D1a Ni4W, hydrogen interstitial (H_{i})
functional: r²SCAN
H-induced change in net cell magnetic moment (one atom added): 0.00 Bohr magnetons

triclinic Sn8TiCd8Cu15Te16S16 [P1, no. 1]
functional: r2SCAN+rVV10
bulk modulus: 58 GPa

orthorhombic LaSnGe (lanthanum tin germanide) [Cmcm, no. 63]
functional: r²SCAN
E_form: -0.73 eV per atom

cubic BeTe (beryllium telluride) [F-43m, no. 216]
functional: r²SCAN
E_form: -0.47 eV per atom

MnSr2Si2O7 melilite(101) surface
functional: r²SCAN
surface energy per unit area: 0.95 J m⁻²

Sc3PS2 [Immm]
functional: RPBE
RPBE adsorption energy of N: 0.33 eV

Y2O2Se [P-3m1]
functional: optB86b-vdW
ρ: 5.58 g/cm^3
energy relative to the most stable decomposition products: -88 meV atom⁻¹

rhombohedral Zn3InAlO6 (zinc indium aluminum oxide) [R3m, no. 160]
functional: r²SCAN
calculated minimum direct band gap: 1.87 eV